DFT results

PBEsol on HSE06 geometries predicts that a Si dopant on an Al site neighboring a Hf dopant on an Al site in aluminium nitride (charge -1, spin 1/2, about Cs symmetry, nucleus: N with 3 Al at 1.86 to 1.89 Å and 1 Hf at 2.11 Å, 2.11 Å from the atom with the most spin, mean of 2 alike) has a ¹⁴N Fermi contact hyperfine constant of 1.32 MHz, an axial part b of the ¹⁴N hyperfine interaction (A∥ = a$_{iso}$ + 2b) of 1.38 MHz, a ¹⁴N nuclear quadrupole coupling constant of -0.85 MHz and a N↑ − N↓ in the atom's Voronoi cell of 0.042 electrons.

PBEsol on HSE06 geometries gives a Mn dopant on a Si site in disilicon dinitride oxide in Cmc2$_1$, No. 36 (charge -2, spin 5/2, about C1 symmetry, nucleus: N with 2 Si at 1.64 Å and 1 Mn at 2.02 Å, 2.02 Å from the atom with the most spin) a ¹⁴N Fermi contact hyperfine constant of 1.42 MHz, an axial part b of the ¹⁴N hyperfine interaction (A∥ = a$_{iso}$ + 2b) of 0.46 MHz, a ¹⁴N nuclear quadrupole coupling constant of 1.10 MHz and a N↑ − N↓ in the atom's Voronoi cell of 0.097 electrons.

r2SCAN on HSE06 geometries gives a B monovacancy neighboring a Si dopant on a B site in hexagonal boron nitride (at the measured lattice, charge -3, spin 1/2, about C1 symmetry, nucleus: N with 2 B at 1.43 Å and 1 Si at 1.80 Å, 1.8 Å from the atom with the most spin) (remark: in a test radical the isotropic part was over 25% off the all-electron value) a ¹⁴N Fermi contact hyperfine constant of 23.3 MHz and an axial part b of the ¹⁴N hyperfine interaction (A∥ = a$_{iso}$ + 2b) of 2.52 MHz.

HSE06 gives Bi on Si's site in β-Si3N4 in P63/m (charge -2, spin 1/2, about Cs symmetry, nucleus: N with 3 Si at 1.74 to 1.75 Å, 3.3 Å from the atom with the most spin, mean of 2 alike) a ¹⁴N Fermi contact hyperfine constant of 4.06 MHz, an axial part b of the ¹⁴N hyperfine interaction (A∥ = a$_{iso}$ + 2b) of 0.71 MHz, a ¹⁴N nuclear quadrupole coupling constant of -2.40 MHz, an EFG asymmetry parameter η of 0.05, a N↑ − N↓ in the atom's Voronoi cell of 0.025 electrons and a spin-up minus spin-down s occupation in the atom's PAW sphere of 0.001 electrons.